Computed values

Crystal, System, Functional, Remark, Thermodynamic energy threshold E_thr at 0 K [eV]
HfF₄⁻ formation through loss of neutral C₂H₄ in DEA to gaseous HfF₄(C₂H₄), -, PBE0-D3(BJ)//ωB97X-D3(BJ), not checked against measurements, -0.08
the gas-phase ion-pair formation e⁻ + InBr3(CO) → InBr3⁻ + CO⁺ + e⁻, -, B2GP-PLYP-D3(BJ)//ωB97X-D3(BJ), not checked against measurements, 11.93
gas-phase dissociative ionization e⁻ + PH2(OtBu) → PH(OtBu)⁺ + H + 2 e⁻, -, CCSD(T)//ωB97X-D3(BJ), not checked against measurements, 10.60
"dissociative electron ionisation of an isolated WF₃(NH₂) molecule giving neutral WF₂(NH₂), F⁺ and 2 outgoing electrons", -, r2SCAN-D4//ωB97X-D3(BJ), not checked against measurements; a ground state's spin is unsure, 22.83
gas-phase DEA reaction IrOCl₄ + e⁻ → IrOCl₃⁻ + Cl, -, CCSD(T)//ωB97X-D3(BJ), not checked against measurements; some of this molecule's thresholds have a large triples correction; a ground state's spin is unsure, -2.43
gas-phase dissociative electron attachment e⁻ + CoEt(CO)3 → Co(CO)3⁻ + C2H5, -, PBE0-D3(BJ)//ωB97X-D3(BJ), not checked against measurements; the double hybrid and the other functionals disagree, 0.12
the gas-phase dissociative electron attachment e⁻ + AlHFCl → AlHF⁻ + Cl, -, CCSD(T)//ωB97X-D3(BJ), not checked against measurements, 3.76
gas-phase dissociative electron attachment e⁻ + SiF3(SMe) → SiF3⁻ + SMe, -, ωB97M-V//ωB97X-D3(BJ), not checked against measurements, 1.51
the gas-phase dissociative ionization e⁻ + Hdmap → (CH3)2NCH2CHCH3 + OH⁺ + 2 e⁻, parent molecule: 1-dimethylamino-2-propanol, CCSD(T)//ωB97X-D3(BJ), -, 17.06
"e + InHF → F + InH+ + 2e (dissociative ionization, gas phase)", -, CCSD(T)//ωB97X-D3(BJ), not checked against measurements, 11.59
the gas-phase dissociative electron attachment e⁻ + GeF2(NH2) → GeF2 + NH2⁻, -, ωB97M-V//ωB97X-D3(BJ), not checked against measurements, 0.61
gas-phase dissociative electron attachment e⁻ + IrMeF2 → IrF2 + CH3⁻, -, PBE0-D3(BJ)//ωB97X-D3(BJ), not checked against measurements, 2.58
gas-phase electron-impact dissociative ionization LuO + e⁻ → Lu⁺ + O + 2e⁻, -, B2GP-PLYP-D3(BJ)//ωB97X-D3(BJ), not checked against measurements, 12.01
gas-phase dissociative electron attachment e⁻ + HfCl2(NMe2) → HfCl(NMe2) + Cl⁻, -, ωB97M-V//ωB97X-D3(BJ), not checked against measurements; the spin-orbit correction may lower a closed shell slightly too much, 1.58
dissociative electron attachment to gas-phase CF₃SF₅ yielding F⁻ and SF₅CF₂, parent molecule: trifluoromethylsulfur pentafluoride, PBE0-D3(BJ)//ωB97X-D3(BJ), not checked against measurements, 1.85
gas-phase dissociative electron attachment e⁻ + Me-amd → CH3NC(CH3)N⁻ + CH3, "parent molecule: the neutral radical of the N,N'-dimethylacetamidinato ligand", r2SCAN-D4//ωB97X-D3(BJ), not checked against measurements, 1.20